Computed values

trigonal VWS3Se (P3m1, no. 156) was studied in DFT-LDA, where its magnetic moment per atom equals 0.0 μB per atom.

Within HSE06+BSE, tetragonal Bi2MoO6 (I-42m, no. 121) is found to have a n_BSE(589 nm) of 2.618.

monoclinic W2VS5Te (Cm, no. 8) was studied in DFT-LDA (remark: doubtful: it includes the strain energy of another functional's geometry), where its formation energy equals -0.9 eV/atom.

Within rev-vdW-DF2, Pb2Cd2SSe3 (Pm) is found to have a formation energy of -0.6 eV/atom.